Computed values

free-standing (101) slab of tetragonal (P42/nmc) ZrO₂ with 6 cation layers, indexed on a 3.6 × 3.6 × 5.2 Å cell, with 2 H2O taken up on each face, doped with 2 Gd for Zr and 1 O vacancy per 45 Å² cell, dopants in the second cation layer / r2SCAN on r2SCAN+rVV10 geometries (remark: the same calculation in r2SCAN+rVV10 missed its lab check; includes a lasting rearrangement of the host) / segregation energy E_seg relative to the centre of the film (negative if favourable): -0.257 eV per Gd